First-principles data

InGa6As7 in Imm2 by HSEsol+SOC → calculated widest gap in the density of states around E_F 0.897 eV, calculated occupied-unoccupied gap 0.897 eV
tetragonal AlInZnTe4 in I-4, Pb dopant on an Al site, substituted fraction x = 1/5 by HSE06 → calculated widest gap in the density of states around E_F 0.727 eV, calculated occupied-unoccupied gap 0.539 eV, total spin moment per cell 1 μB, largest atomic spin magnetic moment 0.127 μB